Simulation summary

Hf3Co2Zn3 (space group P31m), Fe substituting for Co, 1 in 6 by DFT-PBEsol -> ΔE_sub 0.44 eV